hydroxylated m-HfO₂(001) at a bridging OH coverage of 7.6 nm⁻², reacted MoF6 (split into F5MoO (with O from the slab, on Hf) and F (on Hf)), at a coverage of 0.95/nm² / r2SCAN on r2SCAN+rVV10 geometries (remark: other products may be lower) / shift of the vacuum level by the adsorbate (relative to the adsorbate-free surface): 0.58 eV
bare β-Si₃N₄ (10-10) surface, intact adsorbed NH3, at a coverage of 0.76/nm² / r2SCAN on r2SCAN+rVV10 geometries / shift of the vacuum level by the adsorbate (relative to the adsorbate-free surface): -1.38 eV
AlN (10-10) face with all top aluminum sites singly occupied by NH₂ and all top nitrogen sites singly occupied by hydrogen, reacted WF6 (split into F5H2NW (with NH2 from the slab, on N) and F (on Al)), at a coverage of 1.08/nm² / r2SCAN on r2SCAN+rVV10 geometries (remark: other products may be lower) / shift of the vacuum level by the adsorbate (relative to the adsorbate-free surface): 1.00 eV